First-principles data

r2SCAN+D3(BJ) predicts that Li2HfBr6 (P-31m) has a mean electron effective mass of 2.40 electron masses.
LDA gives NaLaSe2 (P-3m1) a computed smallest direct gap of 2.330 eV.